Computed values

At the LDA level, TiZn2Si (P4/mmm) (+2% biaxial strain in the (001) plane) (remark: without LO-TO splitting) shows a highest zone-center phonon of 320 cm-1.